Computed values

Task: estimate the r2SCAN result for Ti₃Cd₂C₂ (R3̄m).
Answer: shear modulus 81 GPa and Young's modulus 200 GPa

Task: estimate the r2SCAN+rVV10 result for 6R-PbI₂.
Answer: shear modulus 7 GPa and Young's modulus 17 GPa
In the lab, PbI2 (CdI2 type, P-3m1) shows a shear modulus of 6.59 GPa (298 K, Hill average of single-crystal elastic constants, Brillouin scattering).

Task: estimate the r2SCAN result for LiNbO2 (P63/mmc) (no spin).
Answer: shear modulus 111 GPa and Young's modulus 273 GPa

Task: estimate the PBE result for PdPt₄Ga₃ (Cmmm).
Answer: shear modulus 53 GPa and Young's modulus 145 GPa

Q: What does PBE give for Tm₂O₂S (P3̄m1)?
A: The shear modulus is 70 GPa and the Young's modulus is 178 GPa.

Task: estimate the r2SCAN+rVV10 result for Tl2Zr(BO3)2 (R-3m).
Answer: shear modulus 29 GPa and Young's modulus 77 GPa

Task: estimate the PBE result for LiRh₂Ir (Imm2).
Answer: shear modulus 91 GPa and Young's modulus 236 GPa

Q: What does r2SCAN+rVV10 give for α-CsCl (Pm-3m)?
A: The shear modulus is 13 GPa and the Young's modulus is 32 GPa.
Experimentally, it has a shear modulus of 10.1 GPa (298 K, Hill average of single-crystal elastic constants, ultrasonic) and a Young's modulus of 25 GPa (cubic, polycrystal, 293 K).

Task: estimate the PBE result for aragonite-type SmBO₃.
Answer: shear modulus 51 GPa and Young's modulus 134 GPa

Task: estimate the r2SCAN+rVV10 result for AgInTe₂ (P4̄m2).
Answer: shear modulus 13.4 GPa and Young's modulus 36.7 GPa

Task: estimate the r2SCAN+rVV10 result for TlCuS (P4/nmm).
Answer: shear modulus 12 GPa and Young's modulus 33 GPa

Q: What does r2SCAN give for LaCuZn (P6₃/mmc) (nonmagnetic calculation)?
A: The shear modulus is 15 GPa and the Young's modulus is 41 GPa.

Task: estimate the r2SCAN+rVV10 result for poitevinite (CuSO₄·H₂O).
Answer: shear modulus 27 GPa and Young's modulus 70 GPa

Q: What does r2SCAN give for stishovite (SiO₂) (P4₂/mnm)?
A: The shear modulus is 226.4 GPa and the Young's modulus is 546 GPa.
In experiments on SiO2 (P42/mnm), the shear modulus is 220 GPa (stishovite (rutile structure), 298 K, isotropic average) and the Young's modulus is 536.2 GPa (stishovite).

Q: What does r2SCAN give for CaPdSb (P6₃/mmc)?
A: The shear modulus is 22 GPa and the Young's modulus is 58 GPa.

Q: What does r2SCAN give for Sc₃Co₄Si₄ (Immm) (nonmagnetic calculation)?
A: The shear modulus is 97 GPa and the Young's modulus is 242 GPa.

Q: What does PBE give for Hf4Ta2V7Mo5 (C2/m)?
A: The shear modulus is 58.7 GPa and the Young's modulus is 159 GPa.

Q: What does PBE give for Zr₃Bi (I4̄)?
A: The shear modulus is 36 GPa and the Young's modulus is 97 GPa.

Q: What does r2SCAN give for CoNiGe₂ (P2₁/m)?
A: The shear modulus is 84 GPa and the Young's modulus is 214 GPa.

Q: What does r2SCAN give for Cs2AgCoI6 (Fm-3m) (no spin)?
A: The shear modulus is 10 GPa and the Young's modulus is 27 GPa.

Task: estimate the r2SCAN result for LiTcGe₄ (I4/mcm) (nonmagnetic calculation).
Answer: shear modulus 52 GPa and Young's modulus 125 GPa

Q: What does r2SCAN give for YbB₂C₂ (P4/mbm)?
A: The shear modulus is 116 GPa and the Young's modulus is 282 GPa.

Task: estimate the r2SCAN result for BeAlB (F4̄3m).
Answer: shear modulus 143 GPa and Young's modulus 322 GPa

Q: What does r2SCAN+rVV10 give for RbCrTi₃O₈ (P1)?
A: The shear modulus is 36 GPa and the Young's modulus is 91 GPa.